PBEsol (partly with r2SCAN force constants) + T-matrix and Boltzmann transport run on 4H-SiC (P6_3mc, No. 186), substitutional W on the Si site (W_Si), 4H polytype, quasi-cubic (k) Si site, neutral, 2 unpaired electrons, 1e20 defects/cm³ (remark: the same calculation in r2SCAN missed its lab check; leaves out scattering by the defect's spin or reorientation; from a small supercell, whose images affect the defect strongly) finished: phonon thermal conductivity normal to the c-axis at 300 K = 131 W/m·K, κph(300 K) along c = 113 W/m·K
ωB97M-V//ωB97X-D3(BJ) run on gas-phase dissociation MoCl2(NCMe) → MoCl(NCMe) + Cl, NCMe: acetonitrile (remark: not checked against measurements; a ground state's spin is unsure) finished: BDE at 0 K = 4.20 eV